Computed values

formula	space group	case	functional	remark	result
IrMn3	Pm-3m	-	DFT (PBEsol)	doubtful: the cell is unstable against strain in DFT	G_VRH 182.8 GPa; Young's modulus (Voigt–Reuss–Hill average) 459.3 GPa; elastic stiffness c11 474.6 GPa; elastic stiffness c12 234.1 GPa; elastic stiffness c44 242.0 GPa; VRH Poisson's ratio 0.256
AlGa2P3	Cm	at p = 4 GPa	WC	doubtful	electron effective mass 0.27 mₑ
Pt2Se6Sn	C2/m	-	r²SCAN+D3(BJ)	-	electron effective mass 0.42 mₑ
Al2CoSn2	C2/m	-	DFT (r2SCAN)	-	D(E) averaged from about 0.2 eV below to about 0.2 eV above EF 0.385 states/eV per atom